Relaxed structures from a DFT study of an adlayer of chd on Al/Ru-terminated RuAl(110)

They can include metastable forms and reference structures, such as a clean host or a free molecule. Learned potentials proposed many of the starting structures, and made any amorphous part.

A slab (Al56C36H48Ru56), relaxed in rev-vdW-DF2 with the first 56 atoms held:
196
Lattice="14.6617 0 0 -4.8872 12.0953 0 0 0 25" pbc="T T F"
Al 3.665 0 6
Al 10.996 0 6
Ru 1.222 0.864 6
Ru 8.553 0.864 6
Al 6.109 1.728 6
Al 13.44 1.728 6
Ru 3.665 2.592 6
Ru 10.996 2.592 6
Al 1.222 3.456 6
Al 8.553 3.456 6
Ru -1.222 4.32 6
Ru 6.109 4.32 6
Al 3.665 5.184 6
Al 10.996 5.184 6
Ru 1.222 6.048 6
Ru 8.553 6.048 6
Al -1.222 6.912 6
Al 6.109 6.912 6
Ru 3.665 7.776 6
Ru 10.996 7.776 6
Al 1.222 8.639 6
Al 8.553 8.639 6
Ru -1.222 9.503 6
Ru 6.109 9.503 6
Al -3.665 10.367 6
Al 3.665 10.367 6
Ru 1.222 11.231 6
Ru 8.553 11.231 6
Al 0 0 8.116
Al 7.331 0 8.116
Ru 4.887 0.864 8.116
Ru 12.218 0.864 8.116
Al 2.444 1.728 8.116
Al 9.774 1.728 8.116
Ru 0 2.592 8.116
Ru 7.331 2.592 8.116
Al 4.887 3.456 8.116
Al 12.218 3.456 8.116
Ru 2.444 4.32 8.116
Ru 9.774 4.32 8.116
Al 0 5.184 8.116
Al 7.331 5.184 8.116
Ru -2.444 6.048 8.116
Ru 4.887 6.048 8.116
Al 2.444 6.912 8.116
Al 9.774 6.912 8.116
Ru 0 7.776 8.116
Ru 7.331 7.776 8.116
Al -2.444 8.639 8.116
Al 4.887 8.639 8.116
Ru 2.444 9.503 8.116
Ru 9.774 9.503 8.116
Al 0 10.367 8.116
Al 7.331 10.367 8.116
Ru -2.444 11.231 8.116
Ru 4.887 11.231 8.116
Ru 1.216 0.879 10.245
Ru 8.549 0.863 10.194
Al 6.109 1.739 10.24
Ru 3.671 2.576 10.211
Ru 10.999 2.601 10.187
Al 8.529 3.45 10.192
Ru -1.219 4.306 10.194
Ru 6.09 4.342 10.204
Al 3.66 5.189 10.246
Al 11.009 5.199 10.172
Ru 8.565 6.039 10.202
Ru 1.216 6.056 10.201
Al -1.232 6.914 10.199
Ru 3.669 7.788 10.223
Ru 10.972 7.799 10.204
Al 1.222 8.643 10.234
Ru -1.219 9.493 10.193
Ru 6.1 9.522 10.232
Ru 1.207 11.244 10.2
Ru 8.553 11.23 10.227
Al 3.65 0.001 10.266
Al 11.01 0.008 10.26
Al 13.441 1.723 10.281
Al 1.238 3.457 10.252
Al 6.12 6.931 10.253
Al 8.535 8.642 10.258
Al -3.652 10.389 10.259
Al 3.665 10.379 10.261
Al 9.745 1.768 12.203
Ru 9.803 4.356 12.237
Al -0.04 5.212 12.208
Al 7.326 5.186 12.247
Al -2.424 8.627 12.247
Al -0.032 10.393 12.246
Al 2.458 12.048 12.237
Al 14.619 0.042 12.307
Al 2.471 1.685 12.284
Ru 7.334 2.613 12.337
Al 12.221 3.419 12.251
Al 4.849 3.471 12.285
Ru 12.155 6.05 12.262
Al 2.477 6.846 12.261
Al 9.742 6.968 12.338
Al 4.848 8.696 12.295
Al 7.335 10.339 12.281
Ru 2.454 4.257 12.428
Ru 0.041 7.728 12.375
Ru 7.333 7.727 12.432
Ru 2.382 9.425 12.39
Ru 12.207 0.831 12.475
Ru 4.955 0.854 12.51
Ru 0.008 2.662 12.507
Ru 4.919 6.061 12.471
Ru 9.799 9.522 12.461
Ru -2.45 11.161 12.46
Ru 4.903 11.283 12.494
H -0.191 8.531 14.099
H 1.747 9.862 14.065
C 9.87 0.69 14.208
H 7.232 3.183 14.225
C 0.119 4.185 14.214
H 9.017 1.373 14.276
C 1.488 4.703 14.349
H -0.684 4.942 14.301
C 5.296 7.44 14.3
C 11.184 1.328 14.391
C 5.373 1.911 14.383
H -2.135 7.94 14.383
C 10.164 10.724 14.373
H 7.785 4.774 14.528
C 6.669 7.901 14.475
H 4.53 8.212 14.456
C 1.882 8.8 14.533
C -3.108 11.155 14.52
H 2.531 1.639 14.595
H 4.66 2.727 14.559
C 2.546 3.808 14.642
H 1.592 5.763 14.556
C 4.93 6.1 14.645
C 7.709 6.95 14.602
C 0.719 7.998 14.55
C 9.79 9.367 14.629
C -2.09 10.167 14.561
H 7.514 10.444 14.649
H 9.426 11.509 14.56
C 12.296 0.502 14.691
C 4.956 0.587 14.726
C 6.762 2.279 14.705
H 11.184 2.392 14.658
C -0.211 2.87 14.672
C 4.742 11.445 14.666
H 6.807 8.914 14.831
H 8.67 7.33 14.93
H -1.114 10.508 14.905
H 3.703 11.251 14.939
H 1.845 11.447 14.942
H 1.954 0.033 14.972
H 13.407 2.764 14.979
H 3.454 4.264 15.031
H 3.898 6.004 14.992
H 8.769 9.22 14.969
H 3.925 0.465 15.051
H 13.174 1.005 15.082
C -2.438 8.766 15.068
C 7.4 5.58 15.179
C 2.234 2.457 15.271
C 7.175 11.236 15.331
H 10.542 7.481 15.42
C 5.922 5.378 15.538
C 10.768 8.561 15.45
H 5.696 4.305 15.619
C 1.053 11.879 15.568
C 0.767 2.276 15.662
H -0.327 6.483 15.746
C 2.759 8.809 15.693
H 3.553 9.552 15.719
C 5.726 10.975 15.714
C 7.344 1.788 15.824
H 0.551 1.214 15.861
C 0.376 7.32 15.877
H -1.826 8.598 15.964
H 5.586 9.915 15.979
H 8.004 5.47 16.099
H 0.55 11.037 16.071
H 8.322 2.147 16.157
H 2.864 2.332 16.17
H 7.814 11.145 16.228
H 1.99 5.933 16.461
H -0.171 8.083 16.468
H 10.625 8.877 16.505
C 6.649 0.695 16.585
H 0.599 2.8 16.627
H 5.768 5.791 16.558
H 5.501 11.546 16.64
C 2.635 7.954 16.732
C 1.567 6.91 16.759
H 7.373 0.116 17.181
H 5.916 1.117 17.302
H 3.351 7.998 17.557
H 1.205 6.759 17.79

A slab (Al56C36H48Ru56), relaxed in rev-vdW-DF2 with the first 56 atoms held:
196
Lattice="14.6617 0 0 -4.8872 12.0953 0 0 0 25" pbc="T T F"
Al 3.665 0 6
Al 10.996 0 6
Ru 1.222 0.864 6
Ru 8.553 0.864 6
Al 6.109 1.728 6
Al 13.44 1.728 6
Ru 3.665 2.592 6
Ru 10.996 2.592 6
Al 1.222 3.456 6
Al 8.553 3.456 6
Ru -1.222 4.32 6
Ru 6.109 4.32 6
Al 3.665 5.184 6
Al 10.996 5.184 6
Ru 1.222 6.048 6
Ru 8.553 6.048 6
Al -1.222 6.912 6
Al 6.109 6.912 6
Ru 3.665 7.776 6
Ru 10.996 7.776 6
Al 1.222 8.639 6
Al 8.553 8.639 6
Ru -1.222 9.503 6
Ru 6.109 9.503 6
Al -3.665 10.367 6
Al 3.665 10.367 6
Ru 1.222 11.231 6
Ru 8.553 11.231 6
Al 0 0 8.116
Al 7.331 0 8.116
Ru 4.887 0.864 8.116
Ru 12.218 0.864 8.116
Al 2.444 1.728 8.116
Al 9.774 1.728 8.116
Ru 0 2.592 8.116
Ru 7.331 2.592 8.116
Al 4.887 3.456 8.116
Al 12.218 3.456 8.116
Ru 2.444 4.32 8.116
Ru 9.774 4.32 8.116
Al 0 5.184 8.116
Al 7.331 5.184 8.116
Ru -2.444 6.048 8.116
Ru 4.887 6.048 8.116
Al 2.444 6.912 8.116
Al 9.774 6.912 8.116
Ru 0 7.776 8.116
Ru 7.331 7.776 8.116
Al -2.444 8.639 8.116
Al 4.887 8.639 8.116
Ru 2.444 9.503 8.116
Ru 9.774 9.503 8.116
Al 0 10.367 8.116
Al 7.331 10.367 8.116
Ru -2.444 11.231 8.116
Ru 4.887 11.231 8.116
Ru 1.22 0.872 10.238
Ru 8.544 0.886 10.2
Al 6.1 1.741 10.237
Ru 3.667 2.583 10.212
Ru 10.992 2.59 10.203
Al 1.245 3.461 10.244
Al 8.558 3.483 10.25
Ru -1.228 4.307 10.194
Ru 6.095 4.347 10.221
Al 10.982 5.176 10.244
Ru 8.555 6.049 10.203
Ru 1.224 6.051 10.181
Al -1.241 6.905 10.192
Ru 3.665 7.775 10.207
Ru 10.977 7.78 10.202
Al 1.229 8.651 10.174
Ru -1.214 9.496 10.197
Ru 6.103 9.521 10.219
Al 3.671 10.396 10.217
Ru 1.207 11.246 10.198
Ru 8.554 11.215 10.22
Al 3.662 0.004 10.262
Al 13.44 1.715 10.258
Al 3.663 5.181 10.274
Al 6.115 6.924 10.258
Al 8.543 8.64 10.263
Al -3.662 10.37 10.262
Al 6.109 12.094 10.262
Al 9.754 1.754 12.246
Al 12.226 3.393 12.241
Al -0.033 5.228 12.184
Al 2.429 6.862 12.245
Ru 0.035 7.804 12.243
Al -2.443 8.621 12.234
Al 4.861 8.692 12.242
Al 2.451 12.087 12.239
Al 14.635 0.008 12.297
Al 2.484 1.683 12.281
Ru 7.313 2.611 12.318
Al 4.839 3.493 12.289
Al 7.345 5.189 12.254
Ru 12.214 6.043 12.318
Al 9.719 6.912 12.301
Ru 2.376 9.5 12.259
Al 7.349 10.315 12.283
Al -0.029 10.422 12.317
Ru 12.229 0.778 12.436
Ru 0.029 2.635 12.448
Ru -2.438 11.178 12.417
Ru 4.955 0.888 12.529
Ru 2.438 4.258 12.471
Ru 4.853 6.101 12.497
Ru 7.306 7.714 12.454
Ru 9.833 9.472 12.507
Ru 4.875 11.244 12.489
Ru 9.849 4.303 12.557
C 9.896 0.585 14.223
C 0.191 4.168 14.167
H -0.626 4.9 14.207
H -2.524 6.586 14.221
C 4.889 7.57 14.236
H 9.06 1.288 14.331
H 7.198 3.181 14.329
H 4.093 8.334 14.334
C 11.232 1.194 14.354
C 5.387 1.883 14.436
C 1.52 4.733 14.409
C 10.234 5.423 14.383
H -1.773 8.133 14.438
C 6.259 8.075 14.374
C 10.264 10.717 14.38
H 11.262 2.265 14.528
H 7.209 5.012 14.533
H 9.603 6.322 14.5
C -1.95 10.312 14.529
C -3.032 11.228 14.487
H 2.617 1.674 14.627
H 4.664 2.686 14.618
C -0.149 2.842 14.595
H 6.35 9.117 14.627
H 9.486 11.456 14.583
C 12.351 0.392 14.667
C 4.976 0.549 14.724
C 2.579 3.833 14.684
C 11.651 5.681 14.684
H 1.563 5.789 14.7
C 4.562 6.247 14.666
C 7.319 7.182 14.664
C 10.004 9.344 14.69
H 7.595 10.315 14.744
C 4.791 11.338 14.7
C 6.76 2.261 14.782
C 9.708 4.168 14.827
H -0.992 10.723 14.814
H 1.816 11.296 14.803
H 1.978 0.133 14.884
H 13.46 2.717 14.851
H 8.632 4.127 14.912
H 13.228 0.926 15.024
H 3.517 6.124 14.954
H 3.763 11.097 14.982
H 3.953 0.442 15.079
H 3.492 4.27 15.072
H 8.207 7.633 15.104
C -2.157 8.926 15.113
H 9.002 9.144 15.067
C 2.267 2.475 15.296
C 6.988 5.816 15.251
C 7.245 11.152 15.369
C 1.079 11.759 15.483
C 0.792 2.265 15.628
C 11.061 8.679 15.55
C 12.301 5.101 15.717
C 5.532 5.64 15.656
H 10.87 7.608 15.685
H 0.584 1.201 15.825
C 7.361 1.678 15.845
H 5.335 4.569 15.834
C 5.79 10.937 15.774
H -1.345 5.415 15.972
H -1.495 8.843 15.996
H 0.553 10.922 15.972
C 10.285 3.586 16.129
H 7.639 5.633 16.123
H 5.625 9.914 16.143
H 8.322 2.031 16.213
H 2.864 2.36 16.219
H 10.199 2.492 16.192
H 7.881 11.12 16.272
C 6.716 0.504 16.525
H 12.391 3.127 16.47
C 11.712 3.998 16.534
H 0.576 2.791 16.583
H 5.36 6.149 16.627
H 10.943 9.127 16.56
H 5.579 11.599 16.642
H 9.591 3.972 16.902
H 2.591 11.994 17.044
H 6.011 0.851 17.308
H 11.732 4.275 17.603

A slab (Al56C42H56Ru56), relaxed in rev-vdW-DF2 with the first 56 atoms held:
210
Lattice="14.6617 0 0 -4.8872 12.0953 0 0 0 25" pbc="T T F"
Al 3.665 0 6
Al 10.996 0 6
Ru 1.222 0.864 6
Ru 8.553 0.864 6
Al 6.109 1.728 6
Al 13.44 1.728 6
Ru 3.665 2.592 6
Ru 10.996 2.592 6
Al 1.222 3.456 6
Al 8.553 3.456 6
Ru -1.222 4.32 6
Ru 6.109 4.32 6
Al 3.665 5.184 6
Al 10.996 5.184 6
Ru 1.222 6.048 6
Ru 8.553 6.048 6
Al -1.222 6.912 6
Al 6.109 6.912 6
Ru 3.665 7.776 6
Ru 10.996 7.776 6
Al 1.222 8.639 6
Al 8.553 8.639 6
Ru -1.222 9.503 6
Ru 6.109 9.503 6
Al -3.665 10.367 6
Al 3.665 10.367 6
Ru 1.222 11.231 6
Ru 8.553 11.231 6
Al 0 0 8.116
Al 7.331 0 8.116
Ru 4.887 0.864 8.116
Ru 12.218 0.864 8.116
Al 2.444 1.728 8.116
Al 9.774 1.728 8.116
Ru 0 2.592 8.116
Ru 7.331 2.592 8.116
Al 4.887 3.456 8.116
Al 12.218 3.456 8.116
Ru 2.444 4.32 8.116
Ru 9.774 4.32 8.116
Al 0 5.184 8.116
Al 7.331 5.184 8.116
Ru -2.444 6.048 8.116
Ru 4.887 6.048 8.116
Al 2.444 6.912 8.116
Al 9.774 6.912 8.116
Ru 0 7.776 8.116
Ru 7.331 7.776 8.116
Al -2.444 8.639 8.116
Al 4.887 8.639 8.116
Ru 2.444 9.503 8.116
Ru 9.774 9.503 8.116
Al 0 10.367 8.116
Al 7.331 10.367 8.116
Ru -2.444 11.231 8.116
Ru 4.887 11.231 8.116
Al 11.006 0.007 10.249
Ru 1.219 0.875 10.232
Ru 8.547 0.883 10.198
Al 6.104 1.742 10.234
Ru 3.668 2.578 10.204
Ru 10.993 2.598 10.195
Al 1.237 3.461 10.241
Al 8.556 3.482 10.248
Ru -1.23 4.314 10.191
Ru 6.096 4.348 10.216
Al 3.665 5.191 10.246
Al 10.98 5.181 10.236
Ru 8.557 6.042 10.198
Ru 1.215 6.059 10.189
Al -1.233 6.916 10.227
Ru 3.664 7.798 10.213
Ru 10.982 7.784 10.211
Al 1.216 8.647 10.232
Ru -1.22 9.496 10.189
Ru 6.102 9.528 10.224
Ru 1.206 11.249 10.194
Ru 8.558 11.217 10.219
Al 3.653 0.002 10.264
Al 13.444 1.722 10.256
Al 6.122 6.934 10.259
Al 8.538 8.632 10.261
Al -3.655 10.373 10.262
Al 3.668 10.4 10.256
Al 9.749 1.789 12.222
Al 12.227 3.399 12.231
Al -0.044 5.232 12.185
Al 2.454 6.857 12.23
Al -0.036 10.4 12.245
Al 2.456 12.065 12.237
Al 14.641 0.011 12.288
Al 2.473 1.68 12.274
Ru 7.308 2.604 12.312
Al 4.85 3.473 12.281
Al 7.353 5.183 12.254
Ru 12.184 6.034 12.306
Al 9.721 6.918 12.298
Al -2.413 8.611 12.256
Al 4.85 8.722 12.254
Al 7.345 10.318 12.274
Ru 12.242 0.796 12.427
Ru 2.466 4.253 12.416
Ru 0.074 7.768 12.398
Ru 2.387 9.468 12.359
Ru -2.444 11.159 12.44
Ru 4.946 0.858 12.518
Ru 0.026 2.64 12.457
Ru 4.87 6.091 12.468
Ru 7.319 7.707 12.47
Ru 9.812 9.472 12.471
Ru 4.912 11.308 12.492
Ru 9.85 4.321 12.569
C 0.186 4.174 14.138
H -0.173 8.578 14.072
H 1.783 9.924 14.063
C 9.912 0.718 14.185
H -0.621 4.92 14.195
C 5.028 7.572 14.198
C 11.256 1.301 14.326
H 9.087 1.439 14.283
H 7.233 3.138 14.27
C 1.529 4.719 14.328
H 4.271 8.37 14.263
C 10.114 10.759 14.323
C 5.341 1.933 14.387
C 10.278 5.383 14.433
H -2.413 6.436 14.358
C 6.396 8.027 14.429
H 11.309 2.372 14.492
H 4.636 2.758 14.547
H 7.116 4.915 14.543
H 1.604 5.782 14.531
H 9.681 6.301 14.518
C 0.759 8.058 14.534
C -3.184 11.265 14.479
H 9.34 11.513 14.473
H 2.566 1.678 14.623
C -0.155 2.865 14.61
C 2.585 3.838 14.643
C 4.593 6.278 14.625
H -2.048 8.144 14.573
C 1.887 8.896 14.58
C 9.803 9.398 14.648
C -2.123 10.338 14.6
C 12.341 0.47 14.667
C 4.896 0.615 14.717
C 7.396 7.072 14.703
H 6.517 9.055 14.734
H 7.508 10.408 14.721
C 4.756 11.488 14.673
C 6.717 2.281 14.769
C 9.673 4.151 14.829
C 11.687 5.58 14.811
H 1.811 0.179 14.858
H 13.456 2.759 14.881
H 8.596 4.175 14.878
H 3.534 6.228 14.885
H -1.166 10.735 14.919
H 3.711 11.328 14.947
H 3.862 0.517 15.038
H 13.232 0.976 15.029
H 3.49 4.3 15.023
H 8.779 9.213 14.962
H 1.787 11.489 14.959
H 8.316 7.456 15.142
C -2.414 8.973 15.202
C 2.263 2.499 15.29
C 6.965 5.726 15.27
C 7.186 11.239 15.361
H -0.225 6.459 15.63
C 10.793 8.738 15.576
C 0.962 11.882 15.566
C 0.792 2.328 15.66
C 5.497 5.648 15.66
H 10.607 7.663 15.7
C 5.726 11.041 15.749
C 12.265 4.909 15.829
C 0.399 7.337 15.828
C 2.708 8.945 15.779
H 3.468 9.719 15.845
H 0.575 1.278 15.916
C 7.235 1.768 15.907
H 5.241 4.596 15.873
H 0.453 11.016 16.019
H 10.04 2.397 16.128
C 10.17 3.487 16.123
H -1.37 5.125 16.129
H 7.594 5.488 16.143
H -1.814 8.905 16.124
H 5.552 10.004 16.074
H 2.884 2.383 16.196
H 8.2 2.092 16.288
H 7.818 11.172 16.265
H -0.243 8.035 16.396
H 12.233 2.914 16.534
H 2.061 6.038 16.462
C 6.498 0.679 16.632
H 0.598 2.906 16.59
C 11.595 3.816 16.593
H 5.336 6.204 16.609
H 10.614 9.188 16.576
H 5.515 11.671 16.641
C 1.564 6.98 16.764
C 2.567 8.086 16.813
H 9.465 3.866 16.889
H 7.191 0.096 17.261
H 5.728 1.097 17.312
H 11.588 4.072 17.668
H 3.228 8.166 17.68
H 1.159 6.778 17.77

A slab (Al56C42H56Ru56), relaxed in rev-vdW-DF2 with the first 56 atoms held:
210
Lattice="14.6617 0 0 -4.8872 12.0953 0 0 0 25" pbc="T T F"
Al 3.665 0 6
Al 10.996 0 6
Ru 1.222 0.864 6
Ru 8.553 0.864 6
Al 6.109 1.728 6
Al 13.44 1.728 6
Ru 3.665 2.592 6
Ru 10.996 2.592 6
Al 1.222 3.456 6
Al 8.553 3.456 6
Ru -1.222 4.32 6
Ru 6.109 4.32 6
Al 3.665 5.184 6
Al 10.996 5.184 6
Ru 1.222 6.048 6
Ru 8.553 6.048 6
Al -1.222 6.912 6
Al 6.109 6.912 6
Ru 3.665 7.776 6
Ru 10.996 7.776 6
Al 1.222 8.639 6
Al 8.553 8.639 6
Ru -1.222 9.503 6
Ru 6.109 9.503 6
Al -3.665 10.367 6
Al 3.665 10.367 6
Ru 1.222 11.231 6
Ru 8.553 11.231 6
Al 0 0 8.116
Al 7.331 0 8.116
Ru 4.887 0.864 8.116
Ru 12.218 0.864 8.116
Al 2.444 1.728 8.116
Al 9.774 1.728 8.116
Ru 0 2.592 8.116
Ru 7.331 2.592 8.116
Al 4.887 3.456 8.116
Al 12.218 3.456 8.116
Ru 2.444 4.32 8.116
Ru 9.774 4.32 8.116
Al 0 5.184 8.116
Al 7.331 5.184 8.116
Ru -2.444 6.048 8.116
Ru 4.887 6.048 8.116
Al 2.444 6.912 8.116
Al 9.774 6.912 8.116
Ru 0 7.776 8.116
Ru 7.331 7.776 8.116
Al -2.444 8.639 8.116
Al 4.887 8.639 8.116
Ru 2.444 9.503 8.116
Ru 9.774 9.503 8.116
Al 0 10.367 8.116
Al 7.331 10.367 8.116
Ru -2.444 11.231 8.116
Ru 4.887 11.231 8.116
Ru 1.213 0.89 10.212
Ru 8.553 0.869 10.196
Al 6.107 1.724 10.234
Al 13.461 1.771 10.232
Ru 3.672 2.584 10.201
Ru 11 2.58 10.192
Al 8.573 3.475 10.239
Ru 6.114 4.311 10.216
Ru -1.236 4.356 10.196
Al 10.963 5.165 10.226
Ru 1.237 6.065 10.21
Ru 8.54 6.051 10.202
Al 6.093 6.896 10.229
Al -1.195 6.956 10.243
Ru 3.657 7.772 10.219
Ru 11 7.767 10.194
Al 8.543 8.645 10.221
Ru -1.242 9.535 10.214
Ru 6.096 9.496 10.221
Ru 1.204 11.244 10.216
Ru 8.542 11.248 10.203
Al 6.094 12.077 10.227
Al 3.639 0.012 10.286
Al 1.231 3.476 10.253
Al 3.685 5.187 10.28
Al 1.213 8.649 10.255
Al -3.686 10.369 10.26
Al 3.668 10.377 10.264
Al -0.011 0.067 12.233
Al 9.775 1.746 12.245
Al 12.207 3.422 12.227
Al -0.013 5.271 12.221
Al -2.45 8.633 12.237
Al 2.484 12.031 12.249
Ru 12.259 0.826 12.311
Al 2.458 1.704 12.254
Ru 7.372 2.532 12.314
Al 4.861 3.474 12.282
Al 7.374 5.127 12.266
Ru 12.198 6.021 12.287
Al 2.47 6.855 12.273
Al 9.727 6.903 12.253
Ru 7.278 7.739 12.32
Al 4.825 8.66 12.297
Al 7.343 10.33 12.254
Al -0.07 10.419 12.264
Ru 2.454 4.24 12.438
Ru 9.75 9.411 12.411
Ru 2.432 9.452 12.423
Ru 4.958 0.873 12.506
Ru -0.024 2.691 12.489
Ru 9.834 4.312 12.546
Ru 0.023 7.828 12.498
Ru -2.575 11.205 12.53
Ru 4.944 11.261 12.529
Ru 4.999 6.041 12.573
H 12.464 1.358 14.067
H -2.465 6.609 14.093
C 10.327 0.512 14.215
H 7.537 3.076 14.22
C 0.146 4.178 14.172
H -0.59 4.995 14.224
C 0.064 9.248 14.229
H 9.828 1.5 14.314
C 5.501 2.144 14.252
H 4.983 3.117 14.346
H -0.805 9.914 14.317
C 1.365 9.929 14.33
C -4.058 11.426 14.266
H 0.449 0.353 14.409
C 1.525 4.622 14.384
C 10.287 5.402 14.38
C 5.371 7.28 14.396
C 9.565 10.387 14.357
C 11.762 0.573 14.542
H 4.677 8.13 14.488
H 1.341 11.004 14.487
H 2.097 1.514 14.593
C 6.915 2.234 14.632
C 11.702 5.73 14.619
H 9.597 6.237 14.575
H -2.704 8.262 14.593
C 9.933 9.043 14.608
H 8.551 10.72 14.585
C 4.784 0.991 14.693
H 3.722 1.15 14.698
C -0.303 2.909 14.675
C 2.511 3.659 14.684
H 1.66 5.658 14.658
C 4.859 5.976 14.749
H 2.683 7.054 14.667
C -0.071 7.899 14.713
H 7.054 8.681 14.714
C 2.522 9.19 14.651
C 4.688 11.499 14.715
C 9.87 4.092 14.783
C 6.734 7.64 14.831
C -2.737 11.129 14.755
H 13.302 2.879 14.946
H 7.375 4.839 14.893
H 3.791 5.925 14.918
H 9.119 8.397 14.915
H 3.63 11.715 14.871
H -1.076 7.619 15.029
H 3.374 9.765 14.982
H 3.437 4.039 15.105
H 8.844 3.997 15.111
H -2.17 11.977 15.124
H 11.555 2.754 15.163
C 2.043 2.348 15.309
C 2.369 7.852 15.348
C -3.402 8.751 15.284
H 5.835 9.785 15.454
C 7.486 6.804 15.596
C 12.194 0.088 15.733
C 7.423 1.538 15.676
C 10.811 3.337 15.712
C 0.597 2.378 15.769
C 12.303 5.293 15.751
C 7.069 5.394 15.802
C 0.946 7.56 15.786
C -2.718 10.006 15.781
C 5.319 10.672 15.836
H 5.301 4.18 15.94
C 5.565 5.247 15.876
C 5.186 0.33 16.011
H 8.463 1.691 15.971
H -1.355 5.619 16.031
H 0.028 11.359 16.049
H 13.227 0.226 16.056
H 0.302 1.381 16.13
H 0.855 6.524 16.148
H 8.417 7.145 16.05
H 11.108 8.035 16.11
H -1.702 9.772 16.134
H 2.701 2.101 16.16
H 3.056 7.804 16.212
H 10.247 2.612 16.322
H 2.303 11.652 16.397
C 6.649 0.52 16.457
H 4.534 10.298 16.515
H 0.497 3.062 16.64
C 11.579 4.308 16.622
C 6.338 11.493 16.646
H 7.577 4.928 16.659
H 0.702 8.203 16.66
H -3.266 10.394 16.666
H 4.536 0.812 16.769
H 5.196 5.705 16.819
H 10.692 0.15 17.265
H 12.291 3.759 17.261
H 10.877 4.827 17.306
H 6.872 10.839 17.355
H 6.684 0.781 17.531
